Simulation summary

Ni7PdCu4Sn4 in Pmmm was studied in MACE-MPA-0 (machine-learned potential), where its Hill-averaged shear modulus GH equals 58.51 GPa, its E_VRH equals 154.4 GPa, its maximum phonon frequency at Γ (simulation cell) equals 214.3 1/cm, its energy of mixing ΔE_mix (reference states: Pd₂CuSn and Ni₂CuSn, both in space group Pmmm) equals 11.08 meV atom⁻¹, its ν (Hill average) equals 0.319 and its polycrystalline P-wave velocity equals 4.822 km s⁻¹.
Within DFT-PBEsol, the point defect Au(Co) in FeCoNiGa in I4̄m2, #119 (substitution level 1/8) is found to have a DOS within ~0.4 eV of EF of 0.773 states/eV per atom, a DOS spin polarization near EF of -47.70 %, a total spin moment ms of the cell of 31.14 μB and a largest on-site spin moment of 2.700 μB.
Al₂SiS in I4̄2d, #122 was studied in DFT (LDA), where its electron band mass equals 0.34 m_0.
LaIrPd in Imma, #74 was studied in DFT-PBEsol, where its DOS within ~0.4 eV of EF equals 0.665 states/eV per atom, its Hill-averaged shear modulus GH equals 53.32 GPa, its E_VRH equals 143.8 GPa, its ν (Hill average) equals 0.348, its polycrystalline P-wave velocity equals 4.215 km s⁻¹ and its transverse wave speed cT in a polycrystalline solid equals 2.033 km s⁻¹.
the TaAu₂Cu(110) surface in P4mm, #99 (4.1 Å thick) was studied in DFT-HSE06, where its work function Φ equals 4.4 eV.
ordered Ga₀.₆Al₀.₄As₀.₂P₀.₆Sb₀.₂ in C2, #5 was studied in DFT-r2SCAN, where its electron band mass equals 0.21 m_0.
Within DFT-r2SCAN, the point defect Sn(Ta) in triple perovskite Ba₃CoTa₂O₉ (substitution level 1/4) is found to have a largest on-site spin moment of 2.926 μB.
Re substituting for Mo (next to 8 Mo and 4 Ni) in Mo6PtNi in P4/mmm (1 in 24) was studied in r2SCAN+SOC, where its DOS within ~0.4 eV of EF equals 0.815 states/eV per atom.
The (100) surface of La3Cu2Zn7 in C2/m (4.4 Å film) was studied in HSE12s, where its DOS within ~0.2 eV of EF equals 0.814 states/eV per atom.
the BaAg₂GaGe(100) surface in P4/nmm, #129 (6.8 Å thick) was studied in r2SCAN+SOC (remark: doubtful), where its DOS within ~0.2 eV of EF equals 0.581 states/eV per atom.
The point defect Au(Ag) (site 3 of 3) in Ag₃Cu in P4/nmm, #129 (substitution level 1/24) was studied in DFT-PBEsol, where its DOS within ~0.4 eV of EF equals 0.288 states/eV per atom.
Within SevenNet-l3i5 (machine-learned potential), the point defect Te(S) (next to 2 Nb and 1 Ta) in a sheet of HfTaNb₂S₈ (substitution level 1/24) is found to have a substitutional energy of 0.8 eV.
Within MACE-MPA-0 (machine-learned potential), Fe₂CoNi in Pmmm, #47 is found to have a bulk modulus B of 147 GPa.
Within HISS, MgRh5Zn4 in P4/mmm is found to have a calculated electronic band gap of 0.0 eV.
1T-PtS₂ was studied in rVV10, where its calculated largest gap near EF equals 0.317 eV and its calculated electronic gap between occupied and empty levels equals 0.317 eV. Experimentally, it has a band gap of 0.95 eV.
Within r2SCAN+rVV10, the point defect Cd(Mg) in Mg₂LaPd in Cmcm, #63 (substitution level 1/12) is found to have a substitutional energy of -0.3 eV.
The point defect Hf(Ta) (next to 7 Al, 5 Cu, 1 Ta and 3 W) in Ta₃WCu₄Al₄ in Cm, #8 (substitution level 1/9) was studied in DFT-HSE06, where its DOS within ~0.4 eV of EF equals 0.297 states/eV per atom.
the KBr₂(010) surface in C2/m, #12 (7.4 Å thick) was studied in DFT-HSE06, where its E_vac − E_VBM equals 6.6 eV.
Within PET-OMat-S (machine-learned potential), the point defect Mg(Si) in CoNiSi in Pnma, #62 (substitution level 1/8) is found to have a substitutional energy of 1.9 eV.
Within r2SCAN+SOC, the (100) surface of SrScP in P4/nmm (4.2 Å film) is found to have a work function Φ of 3.1 eV.
Si substituting for Ge in LaTaGe in P4/nmm (1 in 8) was studied in BEEF-vdW, where its DOS within ~0.4 eV of EF equals 0.761 states/eV per atom.
Within PBEsol+DMFT, the point defect Mn(Rh) in CrRh₂Se₄ in P1̄, #2 (substitution level 1/8) is found to have a largest paramagnetic-state d-shell local moment at long times of 4.122 μB and a maximum short-time (τ = 0) d-shell moment of 4.209 μB.
Within TM, the RbNaTlBi(112̄0) surface in R3m, #160 (7.9 Å thick) is found to have an electron affinity χ of 2.6 eV.
W2SiN in P2 was studied in DFT-r2SCAN, where its volume per atom equals 13 Å3/atom.